| formula | space group | case | method | average volume per atom [Å^3/atom] |
|---|---|---|---|---|
| trigonal gallium aluminum arsenide (Ga5AlAs6) | P3m1, no. 156 | +2.4% biaxial strain in the (0001) plane | PET-OMAD-S (machine-learned potential) | 23.6 |